{"compound": "interstitial C atom close to the interface between SiO2 and 4H-SiC(1-100)", "system": "2.4 Å from interface 1 inside 4H-SiC, 1 C + 2 Si bonds in charge state +2, 1 C + 3 Si in charge state -2", "method": "TASK", "remark": "one site in one model; shallow levels aren't counted; the defect moves or rebonds away from this site; its depth differs with its charge", "stable charge with the Fermi level at the VBM of 4H-SiC [e]": 2, "stable charge with the Fermi level at the CBM of 4H-SiC [e]": -2}